As$_2$S$_5$ in Fdd2
functional: hybrid DFT (HSE06)
calculated E$_g$: 2.98 eV
observed: As2S5 (amorphous): optical gap = 2.2 eV (optical absorption edge)